Computed values

In5Sn2 (C2/m, No. 12), neutral interstitial H atom, 28-atom cell, In-rich | r²SCAN | E_form: 0.70 eV
Cd2Hg3ZnSe6 (P3m1, No. 156), neutral vacancy on the Hg sublattice (site 2 of 3), 36-atom cell, from the pure elements | r2SCAN+D3(BJ) | E_form: 2.15 eV
AgCrTiS4 (P2) | r²SCAN | a: 5.997 Å | b: 6.937 Å | lattice parameter c: 6.454 Å
CuCrO2 (C2/m, No. 12), neutral interstitial H atom, 32-atom cell | r²SCAN | calculated largest Eg near the Fermi energy: 0.622 eV | calculated ε(lowest unoccupied) − ε(highest occupied): 0.406 eV [measured: undoped CuCrO2 (R-3m): band gap = 3.2 eV]